Calculated properties

crystal & symmetry & functional & result \\
\hline
intermetallic Mn$_2$FeAl & No. 47 & DFT-r2SCAN & normalized volume derivative of the magnetic moment, (V/M)(dM/dV) 0.96; modulus of hydrostatic compression 95.4 GPa \\
Y2Ni2Cu3 & C2/m & DFT-r2SCAN & mean atoms-in-molecules (AIM) charge on Y 1.60 e; mean atoms-in-molecules (AIM) charge on Ni -0.71 e; mean atoms-in-molecules (AIM) charge on Cu -0.59 e \\